DFT results

RbBrCl2 [R-3m], +1% biaxial strain in the (0001) plane by HSE06 hybrid DFT (remark: doubtful) => hole eff. mass (directional harmonic avg.) 2.367 m0
Cd$_2$Pb$_3$Se$_5$ [#166], +2% uniaxial strain along [11-20] by r2SCAN meta-GGA => hole eff. mass (directional harmonic avg.) 0.288 m0, ΔE vs. the undeformed cell 1.820 meV atom⁻¹, uniaxial stress (+ tensile, − compressive) 1.140 GPa